DFT results

* HfTi2Ta3N6 (hafnium titanium tantalum nitride) (space group Pmm2, #25), +1.5% strain along the [001] axis, no transverse cell relaxation: DFT (PBE) mean nearest-neighbour (NN) spacing 2.178 Å, shortest Ti–X distance (X in the first shell) 2.144 Å, distance from titanium to the furthest atom in its first coordination sphere 2.298 Å
* HfZrSeS3O2, two-dimensional (2D) nanosheet, biaxially strained in plane by -1%: DFT (PBE) mean nearest-neighbour (NN) spacing 2.118 Å, z_max − z_min of the atomic positions 6.319 Å, shortest Se–X distance (X in the first shell) 1.917 Å, distance from selenium to the furthest atom in its first coordination sphere 1.917 Å
* YPb2NbO6 (yttrium lead niobium oxide) (space group Amm2, #38), same cell size and shape as LaPb2NbO6: DFT (PBEsol) mean nearest-neighbour (NN) spacing 2.065 Å, average distance from the Y site to its 6 nearest neighbors 2.339 Å
* YSc6AlN8 (yttrium scandium aluminum nitride) (space group Pmm2, #25), applied [001]–[100] shear of +1.5%: DFT (PBE) mean nearest-neighbour (NN) spacing 2.208 Å, shortest Y–X distance (X in the first shell) 2.281 Å, distance from yttrium to the furthest atom in its first coordination sphere 2.376 Å
* Pb3SnSe4 (lead tin selenide) (space group P4/mmm, #123), +2.4% strain along the [110] axis, no transverse cell relaxation: DFT (PBE) mean nearest-neighbour (NN) spacing 3.071 Å, shortest Sn–X distance (X in the first shell) 3.052 Å, distance from tin to the furthest atom in its first coordination sphere 3.159 Å
* ZnGa6SiN8 (space group P-42m), +2.4% shear strain between [110] and [001]: DFT (PBEsol) mean nearest-neighbour (NN) spacing 1.867 Å, shortest Si–X distance (X in the first shell) 1.768 Å, distance from silicon to the furthest atom in its first coordination sphere 1.779 Å
* half-Heusler LiZnN, under biaxial strain of +1.6% in the (110) plane, other dimensions fixed: DFT (PBEsol) mean nearest-neighbour (NN) spacing 2.115 Å, shortest N–X distance (X in the first shell) 2.114 Å, distance from nitrogen to the furthest atom in its first coordination sphere 2.139 Å
* GaAl3O6 (gallium aluminum oxide) (space group R3, #146), -3% strain along the [0001] axis, no transverse cell relaxation: DFT (PBE) mean nearest-neighbour (NN) spacing 1.871 Å, shortest Al–X distance (X in the first shell) 1.864 Å, distance from aluminum to the furthest atom in its first coordination sphere 1.978 Å
* In2GaAl3P6 (indium gallium aluminum phosphide) (space group P-4m2, #115), under biaxial strain of -3% in the (110) plane, other dimensions fixed: DFT (PBEsol) mean nearest-neighbour (NN) spacing 2.352 Å, shortest Ga–X distance (X in the first shell) 2.337 Å, distance from gallium to the furthest atom in its first coordination sphere 2.337 Å
* RuNi3CuAl5 (space group P4mm), +2.4% shear strain between [100] and [001]: DFT (r2SCAN) mean nearest-neighbour (NN) spacing 2.490 Å, shortest Al–X distance (X in the first shell) 2.467 Å, distance from aluminum to the furthest atom in its first coordination sphere 3.021 Å
* BaPbZr2O6 (barium lead zirconium oxide) (space group Pmm2, #25), applied [001]–[100] shear of +6.75%: DFT (PBE) mean nearest-neighbour (NN) spacing 2.171 Å, shortest Pb–X distance (X in the first shell) 2.382 Å, distance from lead to the furthest atom in its first coordination sphere 2.768 Å
* double perovskite Sr2ZnWO6 (space group P21/c, #14), under biaxial strain of +1.5% in the (001) plane, other dimensions fixed: DFT (PBE) mean nearest-neighbour (NN) spacing 2.088 Å, shortest W–X distance (X in the first shell) 1.943 Å, distance from tungsten to the furthest atom in its first coordination sphere 1.948 Å
* CuPt-type InGaP2, +1.5% strain along the [0001] axis, no transverse cell relaxation: DFT (PBEsol) mean nearest-neighbour (NN) spacing 2.417 Å, shortest Ga–X distance (X in the first shell) 2.368 Å, distance from gallium to the furthest atom in its first coordination sphere 2.428 Å
* AlOCl, two-dimensional (2D) nanosheet: DFT (PBEsol) mean nearest-neighbour (NN) spacing 2.012 Å, z_max − z_min of the atomic positions 5.002 Å, a 3.138 Å, lattice parameter b 3.637 Å, average distance from the Al site to its 6 nearest neighbors 2.050 Å
* CsPbBrCl2 (space group P4/mmm, #123), under biaxial strain of -3% in the (100) plane, other dimensions fixed: DFT (r2SCAN) mean nearest-neighbour (NN) spacing 3.033 Å, shortest Cl–X distance (X in the first shell) 2.747 Å, distance from chlorine to the furthest atom in its first coordination sphere 2.832 Å
* In2GaAlO6 (indium gallium aluminum oxide) (space group R3, #146), applied [1-100]–[0001] shear of +2.25%: DFT (PBE) mean nearest-neighbour (NN) spacing 1.972 Å, shortest O–X distance (X in the first shell) 1.897 Å, distance from oxygen to the furthest atom in its first coordination sphere 2.309 Å
* δ-TiN, +3% strain along the [001] axis, no transverse cell relaxation: DFT (PBEsol) mean nearest-neighbour (NN) spacing 2.103 Å, shortest Ti–X distance (X in the first shell) 2.103 Å, distance from titanium to the furthest atom in its first coordination sphere 2.166 Å
* Mg3GeO4 (space group Cm, #8), under biaxial strain of +3% in the (010) plane, other dimensions fixed: rev-vdW-DF2 mean nearest-neighbour (NN) spacing 2.026 Å, shortest Ge–X distance (X in the first shell) 1.902 Å, distance from germanium to the furthest atom in its first coordination sphere 1.902 Å
* NbW2Mo2 (space group Cm), +3.6% biaxial strain in the (001) plane, other dimensions held: DFT (r2SCAN) mean nearest-neighbour (NN) spacing 2.764 Å, shortest Nb–X distance (X in the first shell) 2.764 Å, distance from niobium to the furthest atom in its first coordination sphere 2.880 Å
* ZnCdO2 (space group Cm), +2% biaxial strain in the (010) plane, other dimensions held: DFT (PBE) mean nearest-neighbour (NN) spacing 2.077 Å, shortest Zn–X distance (X in the first shell) 1.997 Å, distance from zinc to the furthest atom in its first coordination sphere 2.077 Å
* As2Te2Se (space group R3m), on the lattice of As2Te2S: PBE+D3(BJ) mean nearest-neighbour (NN) spacing 2.757 Å, average distance from the Se site to its 3 nearest neighbors 2.676 Å
* Cu2InAlO4 (copper indium aluminum oxide) (space group P-3m1, #164), under biaxial strain of +2% in the (10-10) plane, other dimensions fixed: DFT (PBEsol) mean nearest-neighbour (NN) spacing 1.919 Å, shortest Al–X distance (X in the first shell) 1.990 Å, distance from aluminum to the furthest atom in its first coordination sphere 2.027 Å
* Sn3SiO8 (space group C2, #5), same cell size and shape as SiGe3O8: DFT (PBEsol) mean nearest-neighbour (NN) spacing 1.821 Å, average distance from the Sn site to its 4 nearest neighbors 1.955 Å
* YLuAl2O6 (space group I-42m), on the lattice of LaLuAl2O6: DFT (r2SCAN) mean nearest-neighbour (NN) spacing 1.987 Å, average distance from the Y site to its 12 nearest neighbors 2.654 Å